Within r2SCAN+U, the potassium uranium plutonium oxide K2UPuO6 in Fm-3m is found to have an E_hull of 46 meV/atom and a D_calc of 6.81 g/cm^3.

Ta8O13(SO4)8 in R-3 was studied in r²SCAN, where its E_hull equals 0.0 meV/atom, its E_coh per atom equals 5.62 eV atom⁻¹, its D_calc equals 4.89 g/cm^3 and its DFT+SOC formation energy equals -2.088 eV atom⁻¹.

RbGePo3 in P-1 was studied in r2SCAN+rVV10, where its E_hull equals 48 meV/atom, its E_coh per atom equals 2.79 eV atom⁻¹, its D_calc equals 6.70 g/cm^3 and its DFT+SOC formation energy equals -0.300 eV atom⁻¹.

Within r2SCAN+rVV10, C14H10ClNO2 in Cc is found to have an E_hull of 254 meV/atom, an E_coh per atom of 5.26 eV atom⁻¹ and a D_calc of 1.47 g/cm^3.